First-principles data

GGA-PBEsol predicts that the band of the symmetric Si-H stretch of SiH3 bonded to Ge (2 modes per cell) at the reacting site after the step Si2H6(g) → SiH3* + SiH3* (at two bonded surface atoms (bare Ge and bare Ge)) on (110)-oriented silicon with hydrogen surface termination outside the reaction site (simulation cell of 1.3 nm²) (remark: the product may have lower forms) has an intensity-weighted mean harmonic frequency of 2121 cm-1.